Calculated properties

BiPt15Ti4 [R-3m, #166]; r2SCAN; shear modulus: 80 GPa; Young's modulus: 211 GPa
Cu16BeGa6ZrB8S32 [P-4]; r2SCANh; energy of formation: -0.64 eV per atom
Al8LaSr3 [Cmcm, #63]; r2SCAN; density: 3.45 g/cm³; energy above competing phases: 18 meV/atom; cohesive energy: 3.51 eV/atom; states at Fermi level: 0.31 per eV per atom
Co2Fe7 [P-3m1, #164], (0001)-oriented surface; r2SCAN; surface energy: 2.83 J/m²
ScCo3Al6Si2 [P6/mmm]; r2SCAN; energy of formation: -0.21 eV per atom
WC-type chromium monocarbide [P-6m2, #187]; r2SCAN; net moment: 0.00 μB per atom
Ga2Fe2S5 [P63/mmc, #194], (0001)-oriented surface; r2SCAN+rVV10; surface energy: 0.13 J/m²
Sn3MgSi2Te8 [R-3m, #166]; HSE06; calculated band gap: 0.00 eV
marcasite-type ruthenium diarsenide [Pnnm, #58]; HSE06; net moment: 0.00 μB per atom
Co4Fe3V [R-3m, #166]; r2SCAN; volume: 11.6 Å³ per atom
Sn2O [Ibam, #72], (3 1 0)-oriented surface; r2SCAN; surface energy: 0.32 J/m²
LaBaSe2 [R-3m, #166]; r2SCAN; net moment: 0.00 μB per atom
CaAgTlIn [Pmma]; r2SCAN; net moment: 0.00 μB per atom
CsTh2TeSe2 [P-3m1], (0001) surface; r2SCAN; work function: 1.76 eV
VTi7Ba31KN32 [P1, #1]; r2SCANh; density: 5.63 g/cm³; energy above competing phases: 56 meV/atom
Fe3Te4 [C2/m, #12], (0 0 1)-oriented surface; r2SCAN; surface energy: 0.04 J/m²